Q: What does rev-vdW-DF2 give for an ultrathin sheet of scandium(I) chloride [No. 166] (3 layers thick)?
A: The workfunction is 4.63 eV.

Q: What does DFT (LDA) give for a (11-20)-oriented surface of Cu2Al3 [No. 164] (6.1 Å thick layer)?
A: The workfunction is 4.54 eV.

Task: estimate the DFT-PBEsol result for a (110)-oriented surface of V3Ni2 [No. 139] (7.0 Å thick layer).
Answer: workfunction 4.39 eV

Q: What does r²SCAN+SOC give for the (11-20) surface of C40 TaSi2 [P6422] (3.2 Å film)?
A: The workfunction is 4.49 eV.
When TaSi2 (P6222) is measured, the work function is 4.71 eV (298 K).

Task: estimate the DFT-PBEsol result for the (100) surface of La4CoBi2 [I4/mmm] (7.4 Å film).
Answer: workfunction 3.05 eV

Q: What does DFT-PBEsol give for a (11-20)-oriented surface of BaTiH4 [No. 166] (6.9 Å thick layer)?
A: The workfunction is 1.57 eV.

Task: estimate the rev-vdW-DF2 result for a (110)-oriented surface of ZrW2MoN2 [No. 99] (8.5 Å thick layer).
Answer: workfunction 4.17 eV

Task: estimate the DFT-PBEsol result for a (010)-oriented surface of Ta4Pd [No. 69] (4.5 Å thick layer).
Answer: workfunction 4.57 eV